{"compound": "yttrium carbide Y3C2", "space_group": "C2/m", "method": "r²SCAN, intrinsic part, bands filled at 300 K", "remark": "without its moments", "σSH (r2SCAN) [ħ/e S/cm]": 10, "SHC for spin along the spin-current direction (r2SCAN) [ħ/e S/cm]": 26}
{"compound": "Sc5Si6", "space_group": "Cmmm", "method": "r²SCAN, intrinsic part, bands filled at 300 K", "σSH (r2SCAN) [ħ/e S/cm]": -40, "SHC for spin along the spin-current direction (r2SCAN) [ħ/e S/cm]": 40}
{"compound": "Hf4BN3", "space_group": "C2/m", "method": "r²SCAN, intrinsic part, bands filled at 300 K", "σSH (r2SCAN) [ħ/e S/cm]": -50, "SHC for spin along the spin-current direction (r2SCAN) [ħ/e S/cm]": 160}
{"compound": "TaBSe", "space_group": "Cmcm", "method": "r²SCAN, intrinsic part, bands filled at 300 K", "σSH (r2SCAN) [ħ/e S/cm]": -177, "SHC for spin along the spin-current direction (r2SCAN) [ħ/e S/cm]": 149}